First-principles data

tetragonal Zn2Cd2S2TeSe (space group P-421m, tetragonal), superlattice with 2/2 periodicity | DFT (PBEsol) | formation energy from the elements: -0.6 eV per atom
2H-copper aluminum dioxide (space group P63/mmc, hexagonal) | DFT (LDA) (remark: doubtful: it includes the strain energy of another functional's geometry) | formation energy from the elements: -2.3 eV per atom
InGaPAs (space group Pmm2) | revPBE+D3(BJ) (remark: doubtful: it includes the strain energy of another functional's geometry) | formation energy from the elements: -0.2 eV per atom
hexagonal HfGe (space group P63/mmc, hexagonal) | DFT (PBE) | formation energy from the elements: -0.5 eV per atom
monoclinic SnGeTeSe (space group Cm, monoclinic), superlattice with 4/4 periodicity | DFT (LDA) | formation energy from the elements: -0.3 eV per atom
Ti2PI (space group P-6m2) | PW91 (remark: doubtful: it includes the strain energy of another functional's geometry) | formation energy from the elements: -0.7 eV per atom
tetragonal Sc4AlGaN6 (space group P4/nmm, tetragonal), superlattice with 2/2 periodicity | DFT (PBEsol) | formation energy from the elements: -1.6 eV per atom
tetragonal MnNi3Al4 (space group P4/mmm, tetragonal) | DFT (r2SCAN) (remark: doubtful: it includes the strain energy of another functional's geometry) | formation energy from the elements: -0.6 eV per atom
trigonal AlGaB2P4 (space group P3m1, trigonal), superlattice with 1/1 periodicity | PET-OMAD-S (machine-learned potential) | formation energy from the elements: -0.2 eV per atom
triclinic SiGeTeS3 (space group P1, triclinic), superlattice with 1/1 periodicity | optB88-vdW (remark: doubtful: it includes the strain energy of another functional's geometry) | formation energy from the elements: -0.5 eV per atom
Nb6InPt (space group Pm-3), 1 + 1 superlattice | DFT (r2SCAN) | formation energy from the elements: -0.2 eV per atom
SnSb2Se2Te2, sheet | DFT (r2SCAN) (remark: doubtful: it includes the strain energy of another functional's geometry) | formation energy from the elements: -0.2 eV per atom
monoclinic Pb2STe (space group Pm, monoclinic) | DFT (r2SCAN) (remark: doubtful: it includes the strain energy of another functional's geometry) | formation energy from the elements: -0.5 eV per atom
monoclinic LaScTaNbO8 (space group Cm, monoclinic), superlattice with 2/2 periodicity | SevenNet-l3i5 (machine-learned potential) | formation energy from the elements: -3.1 eV per atom
trigonal CdHgZnS3 (space group P3m1, trigonal) | PET-OMat-S (machine-learned potential) | formation energy from the elements: -0.5 eV per atom
monoclinic Li2SeO3 (space group Cc, monoclinic) | DFT (LDA) (remark: doubtful) | formation energy from the elements: -1.8 eV per atom [experiment: Li2SeO3 (phase not stated): formation enthalpy = -1031.8 kJ/mol (298 K, solution calorimetry)]
monoclinic Fe2NiPtB4 (space group Pm, monoclinic), superlattice with 2/2 periodicity | DFT (PBEsol) | formation energy from the elements: -0.3 eV per atom
TaWMo4 (space group Cmmm), 1 + 1 superlattice | rVV10 (remark: doubtful: it includes the strain energy of another functional's geometry) | formation energy from the elements: 0.0 eV per atom
trigonal PdBrCl (space group P3m1, trigonal), superlattice with 3/3 periodicity | rev-vdW-DF2 | formation energy from the elements: -0.4 eV per atom
orthorhombic HfVAl2Sb2 (space group F222, orthorhombic) | MACE-MPA-0 (machine-learned potential) | formation energy from the elements: -0.1 eV per atom
tetragonal Ga3P2As (space group P-4m2, tetragonal) | DFT (PBE) | formation energy from the elements: -0.4 eV per atom
hexagonal lanthanum digermanide (LaGe2) (space group P6/mmm, hexagonal) | DFT (LDA) | formation energy from the elements: -0.7 eV per atom
HfSSe, sheet | rSCAN (remark: doubtful: it includes the strain energy of another functional's geometry) | formation energy from the elements: -1.7 eV per atom
Na2O (space group Pn-3m) | MACE-MPA-0+D3(BJ) (machine-learned potential) | formation energy from the elements: -1.1 eV per atom [experiment: Na2O (Fm-3m): formation enthalpy = -415.9 kJ/mol (298 K)]
triclinic CoCuP4 (space group P-1, triclinic) | DFT (PBE) | formation energy from the elements: -0.2 eV per atom
orthorhombic TaWSi2C4 (space group P2221, orthorhombic), superlattice with 2/2 periodicity | DFT (LDA) (remark: doubtful: it includes the strain energy of another functional's geometry) | formation energy from the elements: 0.3 eV per atom
monoclinic TaNb3BiAsP2 (space group Pm, monoclinic), superlattice with 2/2 periodicity | DFT (PBE) (remark: doubtful: it includes the strain energy of another functional's geometry) | formation energy from the elements: -0.5 eV per atom
In2GaP2Sb (space group P3m1) | DFT (PBEsol) | formation energy from the elements: -0.1 eV per atom
orthorhombic TaNb3Bi2P2 (space group Pmm2, orthorhombic) | PET-OMAD-S (machine-learned potential) | formation energy from the elements: -0.3 eV per atom
Ag2O (space group Fm-3m) | DFT (PBEsol) | formation energy from the elements: 0.2 eV per atom [experiment: Ag2O (Pn-3m): formation enthalpy = -31.05 kJ/mol (298.15 K)]
stannic sulfide (SnS2), sheet | PBE+D3(BJ) | formation energy from the elements: -0.5 eV per atom
trigonal CoNiAsP (space group P3m1, trigonal), superlattice with 1/1 periodicity | DFT (PBEsol) (remark: doubtful: it includes the strain energy of another functional's geometry) | formation energy from the elements: -0.4 eV per atom